Task: estimate the DFT (r2SCAN) result for Ni2Sr3Ge4 in C2/m, #12.
Answer: Fermi-level DOS projected onto Sr 4d orbitals (per eV per Sr atom) 0.26, Fermi-level DOS projected onto Ni 3d orbitals (per eV per Ni atom) 0.51, Fermi-level DOS projected onto Ge 4s orbitals (per eV per Ge atom) 0.026 and Fermi-level DOS projected onto Ge 4p orbitals (per eV per Ge atom) 0.33

Task: estimate the DFT (r2SCAN) result for FeCr in Cmme, #67.
Answer: formation enthalpy 0.19 eV atom⁻¹

Task: estimate the DFT (r2SCAN) result for FeCrV6 in C2/m, #12.
Answer: total magnetic moment per atom 0.00 μ_B/atom

Task: estimate the r2SCAN+rVV10 result for YCe3Rb4S8 in R-3m, #166.
Answer: volume per atom 29.0 Å³/atom

Q: What does DFT (r2SCAN) give for cubic CoSe2 in Pa-3?
A: The total magnetic moment per atom is 0.33 μ_B/atom.

Q: What does r2SCAN+rVV10 give for Cd3Rb4Cl10 in I4/mmm, #139?
A: The ΔE_hull is 17 meV per atom, the E_coh per atom is 3.07 eV atom⁻¹ and the ρ_calc is 3.50 g/cm^3.

Task: estimate the DFT (r2SCAN) result for SnBeTh in P6_3/mmc, #194.
Answer: DOS at the Fermi level (SOC included) 0.19 per eV per atom

Task: estimate the DFT (r2SCAN) result for Na5P3O10 (sodium triphosphate) in C2/c, #15.
Answer: VB1–VB2 splitting 0.00 eV

Task: estimate the DFT (r2SCAN) result for SnPt2Y2 in Cmmm, #65.
Answer: DOS(E_F) 0.50 per eV per atom

Task: estimate the DFT (r2SCAN) result for SnPd2Tb2 in P4/mbm, #127.
Answer: real dielectric function ε_1(633 nm) 0.48 and dielectric loss factor ε″ at 633 nm wavelength 16

Task: estimate the DFT (r2SCAN) result for V2Pt3Se8 in Pbam, #55.
Answer: mean Bader atomic volume of platinum 19.9 Å³, mean Bader atomic volume of vanadium 9.5 Å³ and mean Bader atomic volume of selenium 25.9 Å³

Task: estimate the r2SCAN+U shifted to the HSE06 gap result for Mo2MgO4 in Fd-3m, #227.
Answer: n_∞ 2.20, optical dielectric constant 4.86, RI at 589 nm 2.31, direct absorption onset at α = 1 μm⁻¹ 2.99 eV, computed offset of the absorption onset above the band gap 0.28 eV and direct absorption onset at α = 10 μm⁻¹ 3.53 eV